Simulation summary

[GGA-PBEsol] SrMg2Hg2 (space group I4/mmm): density of states within about 0.2 eV of the Fermi level = 0.538 states/eV per atom
[LDA] WIrO4 (space group Cmmm), +0.5% biaxial strain in the (100) plane: density of states within about 0.2 eV of the Fermi level = 0.278 states/eV per atom, energy relative to the unstrained cell = 1.185 meV/atom, mean in-plane stress, positive in tension = 3.388 GPa
[r²SCAN] HgGe3C2 (space group P3m1), on the lattice of PbGe3C2 (remark: doubtful): density of states within about 0.2 eV of the Fermi level = 0.362 states/eV per atom
[rSCAN] FeGa (space group Pm-3m), at the lattice parameters of AgGa: density of states within about 0.2 eV of the Fermi level = 1.021 states/eV per atom, mean Fermi velocity = 4.152 10⁵ m/s, spin polarisation near the Fermi level = -63.07 %, largest spin moment on one atom = 3.067 μB
[vdW-DF3-opt1] SrPd2SnP (space group I4mm), +2.4% isotropic strain within the (001) plane: density of states within about 0.2 eV of the Fermi level = 0.424 states/eV per atom
[HSE06] Ti5Mo (space group P6/mmm): density of states within about 0.2 eV of the Fermi level = 0.586 states/eV per atom
[r2SCAN+rVV10+SOC] La2Au6Si (space group P-3m1): density of states within about 0.2 eV of the Fermi level = 0.495 states/eV per atom
[GGA-PBEsol] B2 NiMn (space group Pm-3m), +2% uniaxial strain along [001]: density of states within about 0.2 eV of the Fermi level = 0.758 states/eV per atom, mean Fermi velocity = 3.336 10⁵ m/s, spin polarisation near the Fermi level = -63.14 %, largest spin moment on one atom = 3.425 μB, energy relative to the unstrained cell = 0.103 meV/atom, uniaxial stress, positive in tension = 0.664 GPa
[GGA-PBEsol] rock-salt TaC (space group Fm-3m), -1.2% biaxial strain in the (111) plane: density of states within about 0.2 eV of the Fermi level = 0.299 states/eV per atom, mean Fermi velocity = 9.863 10⁵ m/s, energy relative to the unstrained cell = 6.671 meV/atom, mean in-plane stress, positive in tension = -8.309 GPa
[LDA (VWN)] MgSc2N (space group P63/mmc), +3% isotropic strain within the (0001) plane: density of states within about 0.2 eV of the Fermi level = 1.036 states/eV per atom
[r²SCAN] V2Co3Pt (space group C2) (remark: doubtful): density of states within about 0.2 eV of the Fermi level = 0.935 states/eV per atom, spin polarisation near the Fermi level = -39.82 %, largest spin moment on one atom = 1.682 μB
[LDA] Pt3Zn4 (space group R-3m): density of states within about 0.2 eV of the Fermi level = 0.354 states/eV per atom